[HSE06] diamond cubic elemental silicon, substitutional zinc neighboring the cobalt interstitial (Zn_Si–Co_i), charge 0, spin 1/2, about Cs symmetry, nucleus: Co with 1 Zn at 2.40 Å and 9 Si at 2.46 to 2.84 Å, part of the defect and with the most spin (remark: not checked against measurements; the ground state is unsure; may be spin-contaminated): quadrupolar coupling constant CQ of ⁵⁹Co = 14.3 MHz, asymmetry of the EFG tensor = 0.61
[PBEsol on HSE06 geometries] hexagonal La2O3 in P-3m1, Co on La's site, charge +2, spin 3, about Cs symmetry, nucleus: Co with 4 O at 1.79 to 1.84 Å, part of the defect and with the most spin (remark: not checked against measurements; a lower, rearranged state exists; not a gapped ground state in this method): quadrupolar coupling constant CQ of ⁵⁹Co = 65.9 MHz